Calculated properties

Compound, Theory, Remark, Result
a single Mo adatom on Nb(100), r2SCAN+rVV10, -, distance to the nearest Nb atom (at the easiest hop's saddle) 2.41 Å; height above the clean surface's outermost atom (at the easiest hop's saddle) 1.16 Å; Bader charge (at the easiest hop's saddle) -0.72 e; magnitude of its Hirshfeld spin moment (at the easiest hop's saddle) 0.00 μB
single Cu adatom on Mo(110) covered by one pseudomorphic Nb layer, r2SCAN+rVV10, the added element's arrangement is assumed, distance to the nearest Nb atom (at its lowest site) 2.57 Å; height above the clean surface's outermost atom (at its lowest site) 2.00 Å; Bader charge (at its lowest site) -0.44 e; magnitude of its Hirshfeld spin moment (at its lowest site) 0.00 μB